Simulation summary

Sn4IrCo in #123, 193Ir Mössbauer spectrum by r2SCAN -> QS(Ir) -0.16 mm/s
Au2SrSb in #63, 197Au Mössbauer spectrum by r2SCAN -> QS(Au) 1.46 mm/s, principal component of the electric field gradient at the gold site 11.9 ×10²¹ V/m², asymmetry parameter of the electric field gradient at Au 0.99
AuAgPt in #12, 197Au Mössbauer spectrum by r2SCAN -> QS(Au) -0.72 mm/s, principal component of the electric field gradient at the gold site -6.60 ×10²¹ V/m², asymmetry parameter of the electric field gradient at Au 0.38
AuRb2Br in #63, 197Au Mössbauer spectrum by r2SCAN+rVV10 -> QS(Au) 2.07 mm/s, principal component of the electric field gradient at the gold site 19.2 ×10²¹ V/m², asymmetry parameter of the electric field gradient at Au 0.29